First-principles data

At the r2SCAN level, Mo at the Σ11 (113)[11̄0] symmetric tilt grain boundary of fcc Ir (segregation site: most compressed Ir, boundary area per solute atom = 0.86 nm²) (remark: this method missed its lab check) shows a solute binding energy relative to a substitutional site in bulk Ir, negative if bound of 0.05 eV.